Simulation summary

Crystal  Symmetry  System  Functional  Remark  Result
CsCl-type ScRu  -  +3% uniaxial strain along [110]  r²SCAN  -  theoretical VBM–CBM gap 0.0 eV
YScO$_{3}$  R3c  on the lattice of YLuO3  MACE-MPA-0 (machine-learned potential)  without LO-TO splitting  highest optical phonon frequency at Γ 544 cm^-1
spinel MnTi$_{2}$O$_{4}$  -  -  SCAN  -  near-Fermi-level density of states (DOS, window half-width ≈ 0.4 eV) 0.458 states/eV per atom; spin polarization P close to the Fermi level -80.71 %; maximum local spin moment 4.334 Bohr magnetons
LaScY$_{2}$O$_{6}$  P3m1  -  GGA-PBE  -  electron effective mass 1.44 m₀
ThCu4Al8  I4/mmm  -  PET-OMat-S (machine-learned potential)  -  volume 16 Å³/atom
MgCdZnO$_{3}$  P3m1  -  PBE+D3(BJ)  doubtful  directional harmonic mean hole mass ⟨1/m$_{h}$*⟩⁻¹ 1.174 m₀
anti-K2NiF4-type Sr$_{4}$P$_{2}$O  -  +4.5% biaxial strain in the (001) plane, other dimensions held  GGA-PBE  -  mean distance to the closest neighbouring atom 2.758 Å; shortest P nearest-neighbour distance 3.051 Å; longest P–neighbour distance in the first coordination sphere 3.628 Å
ScNbH$_{2}$  Pmmm  -  LDA  -  theoretical VBM–CBM gap 0.0 eV